An O atom (bonded to 3 Ga at 1.82 to 1.94 Å) (the lower in coupling of 2 such) in amorphous Ga2O3 (defect-free, quenched sample 8) was studied in r2SCAN with semicore states (remark: such values missed their lab check; a learned potential made the glass), where its ¹⁷O quadrupole coupling C_Q (eQV_zz/h) equals 4.26 MHz.